Simulation summary

| compound | theory | bandwidth of hyperbolic dispersion [eV] | chroma C* | color coordinate L* | red–green coordinate a* | b* value | minimum plasma energy over polarizations [eV] |
|---|---|---|---|---|---|---|---|
| CsCl-type HgLi | DFT-r2SCAN | 0.00 | 3 | 89 | 1 | -3 | 8.39 |